Formula, Space group, Case, Functional, Remark, Result
(11-20)-oriented In3Al2P4As surface, No. 160, 4.0 Å slab, PET-OMat-S (machine-learned potential), -, γ_surf 0.49 J m-2
RuRhAl2, No. 123, -, r2SCAN meta-GGA, -, V/N 13.2 Å^3/atom
TaWSe4, P-6m2, "As substituting for Se (next to 3 W), under +0.5% of biaxial strain in the (0001) plane, 6.25% As", GGA-PBEsol, doubtful, electronic DOS in a window of about ±0.4 eV centered on the Fermi energy 0.477 states/eV per atom
Al5InP3As3, P1, -, PET-OMAD-S (machine-learned potential), -, V/N 22.4 Å^3/atom
Fe2PdPt5, Fmmm, -, SevenNet-l3i5 (machine-learned potential), -, "Voigt–Reuss–Hill shear modulus 43.17 GPa; VRH Young's modulus 122.0 GPa; maximum zone-centre vibrational frequency of the computational cell 205.6 cm-1; E_mix (ref. FePd3 and FePt3, both Pmmm) -17.01 meV/atom"
HfGeSi2O8, No. 119, -, mBJ, -, calculated VBM–CBM gap 3.19 eV
In4Ga4SeS3Te4, -, 2D form, DFT-LDA, doubtful: it includes the strain energy of another functional's geometry, formation energy -0.40 eV atom⁻¹
(10-10)-oriented BaTaS3 surface, No. 194, 6.0 Å slab, GGA-PBE, doubtful, electronic DOS in a window of about ±0.2 eV centered on the Fermi energy 0.295 states/eV per atom
orthorhombic lanthanum orthotantalate, -, -, GGA-PBEsol, -, compression modulus 133 GPa
CoNiGe2, Pmc21, "Fe substituting for Co, under +2% of biaxial strain in the (100) plane (on the ordered crystal's own axes), 25% Fe", AM05, -, electronic DOS in a window of about ±0.4 eV centered on the Fermi energy 0.504 states/eV per atom; spin polarization near the Fermi level -14.89 %; net spin magnetization integrated over the cell 1.194 μB; largest on-site spin moment 0.992 μB
ZnCdGeSiO6, No. 7, -, r2SCAN meta-GGA, -, density 6.673 g/cm³; mean distance to the closest neighbouring atom 1.876 angstrom; a-axis length 5.032 angstrom; cell parameter along the b axis 5.117 angstrom; unit-cell parameter c 8.806 angstrom; cell angle beta (conventional cell) 124.7 degrees
(001)-oriented In2MoO6 surface, No. 136, 4.8 Å slab, GGA-PBEsol, -, electron affinity 4.26 eV